Simulation summary

According to r²SCAN, the La_Zr defect in HZO (Pc, No. 7) (M_tot = 3 μ_B at q = +2, M_tot = 2 μ_B at q = +1) (remark: the same atoms are lower as another defect; the spin is unsure; one charge would lose its carrier to a band; the host also self-traps holes; from an extrapolated curve; such barriers missed their lab check, and real ones can be far lower) has a classical capture barrier from the configuration-coordinate curves (hole capture at charge +1) of 0.25 eV and a Marcus capture barrier (hole capture at charge +1) of 0.26 eV.